* a-In–Ga–Zn–O with cation ratio In:Ga:Zn = 3:1:1, O atom (bonded to 2 In and 2 Ga; 2.78 Å from the defect) at an O vacancy holding one H (charge +1; as H on metal; the missing O was bonded to 1 In and 2 Ga; nearest metals Ga at 1.9 Å, Ga at 2.2 Å, In at 2.8 Å, In at 3.4 Å and In at 3.5 Å): HSE06 on r²SCAN geometries (remark: such values missed their lab check; a learned potential made the glass) ¹⁷O C_Q 2.76 MHz
* amorphous In-Ga-Zn oxide (In:Ga:Zn = 10:1:1), O atom (bonded to 3 In and 1 Ga; 2.75 Å from the defect) at an O vacancy holding one H (charge +1; as H on metal; the missing O was bonded to 2 Ga and 1 Zn; nearest metals Ga at 1.8 Å, Zn at 1.9 Å, Ga at 2.8 Å, Ga at 3.2 Å and In at 3.5 Å): HSE06 on r²SCAN geometries (remark: such values missed their lab check; a learned potential made the glass) ¹⁷O C_Q -2.74 MHz
* amorphous ternary oxide containing indium and gallium in a mole ratio of 1 to 5, O atom (bonded to 1 In and 2 Ga; 3.25 Å from the defect) at interstitial H (charge +1; as a hydroxyl; nearest metals Ga at 2.4 Å, In at 2.6 Å, Ga at 2.7 Å, Ga at 2.9 Å and Ga at 3.0 Å): LAK on r²SCAN geometries (remark: such values missed their lab check; a learned potential made the glass) ¹⁷O C_Q 4.68 MHz
* amorphous ternary oxide containing indium and gallium in a mole ratio of 1 to 2, O atom (bonded to 2 In and 2 Ga; 3.02 Å from the defect) at an O vacancy (charge +2; the missing O was bonded to 1 In and 2 Ga; nearest metals Ga at 1.8 Å, In at 2.1 Å, Ga at 2.6 Å, Ga at 3.2 Å and In at 3.3 Å): HSE06 on r²SCAN geometries (remark: such values missed their lab check; a learned potential made the glass; includes a lasting rearrangement of the glass; the sign means little, as η is near 1) ¹⁷O C_Q -1.66 MHz